DFT results

Compound & Symmetry & System & observed & Method & Result \\
\hline
Ti(SO4)(OH)2 & P21/c & - & Ti(SO4)(OH)2 (orthorhombic, P212121): density = 2.71 g/cm³ & r²SCAN & mass density 2.62 g/cm^3; formation energy with respect to competing phases 76 meV per atom; cohesive energy E_c 4.74 eV atom⁻¹ \\
PbMg₃Ti₄O₁₂ & R-3, No. 148 & - & - & r²SCAN & mass density 4.65 g/cm^3 \\
MgHfN₂ & P3m1, No. 156 & - & - & r²SCAN & mass density 7.71 g/cm^3; cohesive energy E_c 5.98 eV atom⁻¹ \\
MgAu₂SnO₄ & C2/c, No. 15 & - & - & r²SCAN & mass density 9.33 g/cm^3; cohesive energy E_c 4.36 eV atom⁻¹ \\
Bi₂In₃O₄F₇ & P2/c, No. 13 & - & - & r²SCAN+rVV10 & mass density 7.80 g/cm^3; formation energy with respect to competing phases 33 meV per atom; cohesive energy E_c 4.26 eV atom⁻¹ \\
Ba3SrC6 & Pm & - & - & r²SCAN+rVV10 & mass density 4.27 g/cm^3; formation energy with respect to competing phases 12 meV per atom; cohesive energy E_c 5.64 eV atom⁻¹ \\
Lu₂Co₂O₇ & Fd-3m, No. 227 & - & - & r²SCAN & mass density 8.44 g/cm^3; formation energy with respect to competing phases 13 meV per atom; cohesive energy E_c 5.83 eV atom⁻¹ \\
HfZnAs2 & I-42d & - & - & r²SCAN+rVV10 & mass density 6.56 g/cm^3; formation energy with respect to competing phases 279 meV per atom; cohesive energy E_c 4.04 eV atom⁻¹ \\
PdAu₃Re₄N₈ & P6₃/mmc, No. 194 & - & - & r²SCAN & mass density 13.95 g/cm^3; formation energy with respect to competing phases 0 meV per atom; cohesive energy E_c 5.25 eV atom⁻¹; density of states at the Fermi level 0.18 per eV per atom \\
KScO2 & Pna21 & - & KScO2 (α-NaFeO2 type, R-3m): density = 3.46 g/cm³ (powder) & r²SCAN & mass density 2.66 g/cm^3; formation energy with respect to competing phases 92 meV per atom; cohesive energy E_c 5.57 eV atom⁻¹ \\
Cs₂GeCl₄ & Fmm2, No. 42 & - & - & r²SCAN+rVV10 & mass density 3.36 g/cm^3; formation energy with respect to competing phases 15 meV per atom; cohesive energy E_c 3.35 eV atom⁻¹ \\
Na2WO4 & P-1 & - & - & r²SCAN & mass density 4.48 g/cm^3; formation energy with respect to competing phases 32 meV per atom; cohesive energy E_c 5.38 eV atom⁻¹ \\
CoVTe₂ & P-3m1, No. 164 & - & - & r²SCAN & mass density 7.30 g/cm^3; formation energy with respect to competing phases 95 meV per atom; cohesive energy E_c 3.79 eV atom⁻¹; density of states at the Fermi level 0.55 per eV per atom \\
ScZr₂₉In₅CBi₁₈ & P312, No. 149 & - & - & r²SCAN & mass density 9.46 g/cm^3; cohesive energy E_c 4.73 eV atom⁻¹; density of states at the Fermi level 0.406 per eV per atom \\
BaCaH₄ & P-1, No. 2 & - & - & r²SCAN & mass density 3.31 g/cm^3; formation energy with respect to competing phases 40 meV per atom; cohesive energy E_c 2.86 eV atom⁻¹ \\
CsRh₄GeSiAs & Pmmm, No. 47 & - & - & r²SCAN & mass density 7.23 g/cm^3; cohesive energy E_c 4.89 eV atom⁻¹; density of states at the Fermi level 0.326 per eV per atom \\
NaCaBiMoO₆ & P2₁, No. 4 & - & - & r²SCAN & mass density 5.93 g/cm^3; formation energy with respect to competing phases 72 meV per atom; cohesive energy E_c 5.01 eV atom⁻¹ \\
Hf₂Zr₃Ge₅ & Cmcm, No. 63 & - & - & r²SCAN & mass density 8.92 g/cm^3; formation energy with respect to competing phases 27 meV per atom; cohesive energy E_c 5.70 eV atom⁻¹; density of states at the Fermi level 0.31 per eV per atom \\
GeOsS & P2₁/c, No. 14 & - & - & r²SCAN+rVV10 & mass density 10.23 g/cm^3; formation energy with respect to competing phases 81 meV per atom; cohesive energy E_c 5.49 eV atom⁻¹ \\
Ho₅Tm₃Os₂Al₂ & F-43m, No. 216 & - & - & r²SCAN & mass density 9.92 g/cm^3; formation energy with respect to competing phases 27 meV per atom; density of states at the Fermi level 0.71 per eV per atom \\
La₃InN₂ & P6₃/mmc, No. 194 & - & - & r²SCAN & mass density 6.63 g/cm^3; formation energy with respect to competing phases 85 meV per atom; cohesive energy E_c 5.13 eV atom⁻¹; density of states at the Fermi level 0.51 per eV per atom \\
Ba5Hf2S11 & P1 & - & - & r²SCAN+rVV10 & mass density 4.62 g/cm^3; cohesive energy E_c 5.24 eV atom⁻¹ \\
SiSe₂ (silicon diselenide) & Fdd2, No. 43 & - & SiSe2 (phase not stated): density = 3.665 g/cm³, cohesive energy = 3.61 eV per atom (heats of formation) & r²SCAN+rVV10 & mass density 3.74 g/cm^3; cohesive energy E_c 3.90 eV atom⁻¹ \\
Tl2RuO6 & P42/mnm & - & - & r²SCAN & mass density 8.44 g/cm^3; formation energy with respect to competing phases 123 meV per atom; cohesive energy E_c 3.80 eV atom⁻¹; density of states at the Fermi level 0.23 per eV per atom \\
CdSnS2 & Pnma & - & - & r²SCAN & mass density 4.80 g/cm^3; formation energy with respect to competing phases 35 meV per atom; cohesive energy E_c 3.17 eV atom⁻¹ \\
Sc2Nb2C3 & R-3m & - & - & r²SCAN & mass density 5.45 g/cm^3; formation energy with respect to competing phases 33 meV per atom; cohesive energy E_c 6.97 eV atom⁻¹; density of states at the Fermi level 0.22 per eV per atom \\
Pt₆SnBi & P4mm, No. 99 & - & - & r²SCAN & mass density 17.44 g/cm^3; formation energy with respect to competing phases 60 meV per atom; cohesive energy E_c 5.16 eV atom⁻¹; density of states at the Fermi level 0.64 per eV per atom \\
HfNi12In2Ga13 & I-4m2 & - & - & r²SCAN+rVV10 & mass density 8.70 g/cm^3; formation energy with respect to competing phases 98 meV per atom; cohesive energy E_c 4.28 eV atom⁻¹; density of states at the Fermi level 0.40 per eV per atom \\
Ba₈Pb₄O₁₅ & P4mm, No. 99 & no spin & - & HSE & mass density 7.18 g/cm^3 \\
CaScHf₂ON₃ & P4/nmm, No. 129 & - & - & GGA-PBEsol & mass density 8.85 g/cm^3; formation energy with respect to competing phases 46 meV per atom; density of states at the Fermi level 0.18 per eV per atom \\
Co₂NiSi₆ & Immm, No. 71 & - & - & r²SCAN & mass density 5.06 g/cm^3; formation energy with respect to competing phases -5 meV per atom; cohesive energy E_c 5.11 eV atom⁻¹; density of states at the Fermi level 0.21 per eV per atom \\
Ni₁₂Cu₄Zn₆PbBi₂ & P4/mmm, No. 123 & - & - & r²SCAN & mass density 9.57 g/cm^3; formation energy with respect to competing phases 46 meV per atom; cohesive energy E_c 3.58 eV atom⁻¹; density of states at the Fermi level 0.54 per eV per atom \\